DFT results

DFT (r2SCAN) run on La3Ir2Cu (Pnma), (101) facet finished: work function = 2.59 eV
DFT (r2SCAN) run on CrSn7O16 (Immm), (10-1) facet finished: specific surface energy = 1.13 J m-2
r²SCAN+U run on Li3Mn2(P2O7)2 (P1) finished: K0 = 72 GPa
DFT (r2SCAN) run on Sr6In2O (Fm-3m), (110) facet (remark: on the first side of (110), N next to Sr, H to In and Sr) finished: energy barrier for NH3 dissociation from the molecularly adsorbed state (r²SCAN) = 0.71 eV, dissociative chemisorption energy of NH3 with fragments on neighbouring sites at the r²SCAN level = -1.78 eV, DFT-r2SCAN transition-state energy for bond cleavage in NH3 = -0.017 eV
a thermal average over PBEsol's bands (fitted to HSE06's) run on rh-indium oxide, carriers: electrons finished: m*_cond (electrons, HSE06 bands) = 0.217 m0
r²SCAN+rVV10 run on AsTeSe (C2/m), (20-1) facet finished: ionization potential (IP) = 4.81 eV
DFT (r2SCAN) run on Ag16Sn7WTe8S16 (Fmm2), (110) facet (remark: perhaps lowered by a distortion) finished: specific surface energy = 0.38 J m-2
DFT (r2SCAN) run on Mn2Co2GaGe (Pmc21), (011) surface finished: specific surface energy = 1.35 J m-2